zinc-blende InAs / r2SCAN / lattice constant a 6.107 Å; vs lab value: a = 6.06 Å (unstrained)
Ca5Ag (C2/m, No. 12) / r2SCAN / lattice constant a 13.24 Å / lattice constant b 3.832 Å / lattice constant c 9.517 Å
CaCrF6 (R-3, No. 148), Zn substitutional on Ca, 1 in 4 / r2SCAN / lattice constant a 5.158 Å / lattice constant c 14.06 Å / mean distance from the doped site to its 6 nearest neighbours 2.057 Å / change in volume per atom -5.717 %
rhombohedral GeTe / r2SCAN / lattice constant a 4.187 Å / lattice constant c 11.07 Å; vs lab value: a = 4.17, c = 10.66 Å (rhombohedral)
K2ThSnSe4 (P2/m) / r2SCAN / lattice constant a 7.616 Å / lattice constant b 4.365 Å / lattice constant c 7.932 Å
β-SrSi2 (I41/amd) / r2SCAN / lattice constant a 4.446 Å / lattice constant c 13.82 Å; vs lab value: a = 4.438, c = 13.83 Å (α-ThSi2 type)
Ca2Pt4GaSi3 (C222), Al substituting for Si (5-fold site), 1 in 9 / PBEsol / lattice constant a 5.773 Å / lattice constant b 5.958 Å / lattice constant c 10.16 Å / mean distance from the doped site to its 5 nearest neighbours 2.509 Å / change in volume per atom 0.313 %
Hf5Si3 (P6_3/mcm, No. 193), Fe substitutional on Si, 8.33% Fe / r2SCAN / lattice constant a 7.854 Å / lattice constant c 5.510 Å / mean distance from the doped site to its 11 nearest neighbours 2.856 Å / change in volume per atom 0.289 %